{"formula": "MgPb3S2SeTe", "sg": "I4mm", "case": "-0.8% uniaxial strain along [110]", "xc": "r2SCAN meta-GGA", "strong-absorption edge at α = 10 × 10⁴ cm⁻¹ [eV]": 1.777, "reflectance R at λ = 589 nm [%]": 42.54, "refractive index n (λ = 589 nm)": 4.492, "k (589 nm)": 1.053, "refractive index n (λ = 193 nm)": 1.315, "k (193 nm)": 1.918}
{"formula": "rhombohedral ZnInAsSe", "sg": "R3m", "xc": "AK13", "strong-absorption edge at α = 10 × 10⁴ cm⁻¹ [eV]": 2.503, "reflectance R at λ = 589 nm [%]": 25.77, "refractive index n (λ = 589 nm)": 3.044, "k (589 nm)": 0.222, "refractive index n (λ = 193 nm)": 1.677, "k (193 nm)": 1.980}
{"formula": "monoclinic HfGeO4", "sg": "C2/m", "xc": "evGW0@r²SCAN", "strong-absorption edge at α = 10 × 10⁴ cm⁻¹ [eV]": 7.218, "reflectance R at λ = 589 nm [%]": 8.343, "refractive index n (λ = 589 nm)": 1.812, "k (589 nm)": 0.000, "refractive index n (λ = 193 nm)": 2.128, "k (193 nm)": 0.010}
{"formula": "KCO2H", "sg": "Cmcm", "case": "+1% biaxial strain in the (100) plane", "xc": "DFT (PBEsol)", "strong-absorption edge at α = 10 × 10⁴ cm⁻¹ [eV]": 5.565, "reflectance R at λ = 589 nm [%]": 5.479, "refractive index n (λ = 589 nm)": 1.611, "k (589 nm)": 0.000, "refractive index n (λ = 193 nm)": 1.483, "k (193 nm)": 0.675}
{"formula": "rhombohedral La2PbHfO6", "sg": "R3", "xc": "r2SCAN meta-GGA", "strong-absorption edge at α = 10 × 10⁴ cm⁻¹ [eV]": 3.651, "reflectance R at λ = 589 nm [%]": 15.22, "refractive index n (λ = 589 nm)": 2.279, "k (589 nm)": 0.000, "refractive index n (λ = 193 nm)": 2.400, "k (193 nm)": 1.444}
{"formula": "orthorhombic La4GeZrO10", "sg": "Amm2", "xc": "HSE06 hybrid DFT", "strong-absorption edge at α = 10 × 10⁴ cm⁻¹ [eV]": 5.810, "reflectance R at λ = 589 nm [%]": 10.11, "refractive index n (λ = 589 nm)": 1.933, "k (589 nm)": 0.000, "refractive index n (λ = 193 nm)": 2.504, "k (193 nm)": 0.306}
{"formula": "rhombohedral CdSnCl6", "sg": "R-3", "case": "lattice parameters set to CdRhCl6 values", "xc": "r2SCAN meta-GGA", "strong-absorption edge at α = 10 × 10⁴ cm⁻¹ [eV]": 3.531, "reflectance R at λ = 589 nm [%]": 12.84, "refractive index n (λ = 589 nm)": 2.116, "k (589 nm)": 0.000, "refractive index n (λ = 193 nm)": 2.318, "k (193 nm)": 0.555}
{"formula": "trigonal RbAgSiCl6", "sg": "P312", "xc": "DD-r²SCANH", "strong-absorption edge at α = 10 × 10⁴ cm⁻¹ [eV]": 8.231, "reflectance R at λ = 589 nm [%]": 5.196, "refractive index n (λ = 589 nm)": 1.591, "k (589 nm)": 0.000, "refractive index n (λ = 193 nm)": 1.747, "k (193 nm)": 0.003}
{"formula": "orthorhombic BeMg2SeTe2", "sg": "Imm2", "case": "+1.2% isotropic strain within the (010) plane", "xc": "DFT (PBEsol)", "strong-absorption edge at α = 10 × 10⁴ cm⁻¹ [eV]": 3.361, "reflectance R at λ = 589 nm [%]": 23.38, "refractive index n (λ = 589 nm)": 2.871, "k (589 nm)": 0.057, "refractive index n (λ = 193 nm)": 1.532, "k (193 nm)": 2.398}
{"formula": "cubic MgTe", "sg": "F-43m", "case": "uniaxial strain ε = -4.5% along [111]", "xc": "DFT (PBEsol)", "strong-absorption edge at α = 10 × 10⁴ cm⁻¹ [eV]": 3.426, "reflectance R at λ = 589 nm [%]": 21.84, "refractive index n (λ = 589 nm)": 2.755, "k (589 nm)": 0.007, "refractive index n (λ = 193 nm)": 1.468, "k (193 nm)": 2.478}
{"formula": "orthorhombic In2AlBP4", "sg": "Amm2", "xc": "r2SCAN meta-GGA", "strong-absorption edge at α = 10 × 10⁴ cm⁻¹ [eV]": 2.322, "reflectance R at λ = 589 nm [%]": 31.70, "refractive index n (λ = 589 nm)": 3.548, "k (589 nm)": 0.308, "refractive index n (λ = 193 nm)": 1.451, "k (193 nm)": 2.799}
{"formula": "orthorhombic Zn5CdGeO8", "sg": "Immm", "xc": "r2SCAN meta-GGA", "strong-absorption edge at α = 10 × 10⁴ cm⁻¹ [eV]": 3.665, "reflectance R at λ = 589 nm [%]": 13.20, "refractive index n (λ = 589 nm)": 2.141, "k (589 nm)": 0.007, "refractive index n (λ = 193 nm)": 2.062, "k (193 nm)": 0.719}
{"formula": "tetragonal RbCO", "sg": "I4/mmm", "xc": "DFT (PBEsol)", "strong-absorption edge at α = 10 × 10⁴ cm⁻¹ [eV]": 4.364, "reflectance R at λ = 589 nm [%]": 9.543, "refractive index n (λ = 589 nm)": 1.894, "k (589 nm)": 0.000, "refractive index n (λ = 193 nm)": 1.873, "k (193 nm)": 1.173}
{"formula": "monoclinic BaZrTiO5", "sg": "C2/c", "case": "lattice parameters set to BaZrGeO5 values", "xc": "N12-SX", "strong-absorption edge at α = 10 × 10⁴ cm⁻¹ [eV]": 5.923, "reflectance R at λ = 589 nm [%]": 10.71, "refractive index n (λ = 589 nm)": 1.973, "k (589 nm)": 0.000, "refractive index n (λ = 193 nm)": 2.816, "k (193 nm)": 0.649}
{"formula": "monoclinic CaTeF6", "sg": "C2/m", "xc": "r2SCAN meta-GGA", "strong-absorption edge at α = 10 × 10⁴ cm⁻¹ [eV]": 4.959, "reflectance R at λ = 589 nm [%]": 5.134, "refractive index n (λ = 589 nm)": 1.586, "k (589 nm)": 0.000, "refractive index n (λ = 193 nm)": 1.056, "k (193 nm)": 0.000}
{"formula": "monoclinic BaSrLaBiO6", "sg": "Cm", "xc": "HSE06 hybrid DFT", "strong-absorption edge at α = 10 × 10⁴ cm⁻¹ [eV]": 4.401, "reflectance R at λ = 589 nm [%]": 11.12, "refractive index n (λ = 589 nm)": 2.001, "k (589 nm)": 0.000, "refractive index n (λ = 193 nm)": 2.204, "k (193 nm)": 0.077}